compound  system  functional  lowest principal value of the elastic dipole (positive if it expands the crystal) (charge 0) [eV]  middle principal value of the elastic dipole (positive if it expands the crystal) (charge 0) [eV]  highest principal value of the elastic dipole (positive if it expands the crystal) (charge 0) [eV]
AsGa  S replacing As adjacent to a Ga-on-As antisite (S_As–Ga_As), most stable geometry for each charge state  DFT-r2SCAN  -3.4  2.3  2.9